DFT results

crystal	space group	functional	volume per atom [Å³ per atom]
trigonal GeSi6C	No. 156	r2SCAN meta-GGA	18
monoclinic InGaBAlP4	No. 6	PET-OMAD-S (machine-learned potential)	19
tetragonal SrGaN	No. 129	optB88-vdW	19
cubic TiOs2Pb	No. 225	r2SCAN meta-GGA	16